Simulation summary

crystal, symmetry, system, theory, result
RuRhAl12, Amm2, "neutral Al vacancy (next to 9 Al, 1 Rh and 1 Ru), 28-atom cell", HSE03, DOS within ~0.4 eV of E_F 0.248 states/eV per atom
Au8In, C2/m, "neutral C interstitial, 27-atom cell, In-rich", PET-MAD-S 1.6 (machine-learned potential), E_f 4.35 eV